Calculated properties

r2SCAN meta-GGA predicts that Hf2Zr2Pt3Au in Fmm2 has a lattice parameter a of 7.034 Å, a lattice parameter b of 7.047 Å, a lattice parameter c of 12.29 Å, a mass density of 14.41 g/cm³ and a mean nearest-neighbor separation of 2.755 Å.
GGA-PBEsol gives RbKNaP in P6₃mc, No. 186 a formation energy from the elements of -0.25 eV per atom.